DFT results

Compound & System & Theory & Remark & Binding energy (positive if bound) relative to interstitial H 4.9 Å into the amorphous In$_2$O$_3$, Fermi level at the VBM of amorphous In$_2$O$_3$ [eV] \\
\hline
Zn_In-H complex near the a-HfO$_2$/a-In$_2$O$_3$ interface & 3.1 Å into the amorphous In2O3 from interface 1 & DFT-r2SCAN & one site in one model; includes a wider rearrangement of the stack; not checked against measurements & 0.07 \\